First-principles data

NbSn2PtTe7Se (Pm) / SCAN (remark: doubtful: it includes the strain energy of another functional's geometry) / mixing energy relative to NbSn2PtTe8 and NbSn2PtSe8 in the P2/m structure: 6.518 meV atom⁻¹